{"compound": "BaV2O6", "space_group": "C222", "method": "DD-r²SCANH with spin-orbit coupling", "calculated VBM–CBM gap [eV]": 5.6}
{"compound": "Sr2CoTeO6", "space_group": "R-3", "method": "r²SCAN+U", "bulk elastic modulus [GPa]": 140}
{"compound": "Hf2Al4C5", "space_group": "R-3m", "method": "DFT (r2SCAN)", "mass per unit volume [g/cm^3]": 6.71, "formation energy ΔEcp relative to the most competing phases [meV/atom]": 19, "energy of cohesion [eV/atom]": 6.45, "N(EF) [per eV per atom]": 0.16}
{"compound": "K2SnP2", "space_group": "Ibam", "method": "r²SCAN+rVV10", "magnetic moment per atom [Bohr magnetons per atom]": 0.0}
{"compound": "Bi3Mo2AsO12", "space_group": "P1", "method": "DFT (r2SCAN)", "calculated VBM–CBM gap [eV]": 2.5}
{"compound": "Sc3SiSe2", "space_group": "C2/c", "method": "DFT-PBEsol", "electron-phonon resistivity at 300 K along the direction of highest conductivity [μΩ·cm]": 18.58, "electrical resistivity anisotropy ratio (max/min)": 1.19, "phonon contribution to the electrical resistivity at 77 K (Ziman formula) [μΩ·cm]": 2.25, "phonon-limited (1/ρ)(dρ/dT) at T = 300 K [% per K]": 0.387, "Drude transport lifetime τtr at T = 300 K [fs]": 16.9, "unscreened plasma energy ħω_p calculated with the PBEsol functional [eV]": 3.82}
{"compound": "Sr3Fe2MoO9", "space_group": "P-3c1", "method": "r²SCAN+U", "largest site-resolved magnetic moment [μ_B]": 3.86, "μ0M [T]": 0.00, "ferromagnetic stabilization energy relative to the lowest competing magnetic order [meV per magnetic atom]": -227}
{"compound": "ScCrC2", "space_group": "P6_3/mmc", "method": "DFT (r2SCAN)", "largest site-resolved magnetic moment [μ_B]": 1.21, "μ0M [T]": 0.00, "abs((N_↑ − N_↓)/(N_↑ + N_↓)) at EF [%]": 0.00, "ferromagnetic stabilization energy relative to the lowest competing magnetic order [meV per magnetic atom]": -72}